Computed values

formula & space group & method & density of electronic states at εF [per eV per atom] \\
\hline
Mg3Pd2Ag2 & C2/m & r²SCAN & 0.27 \\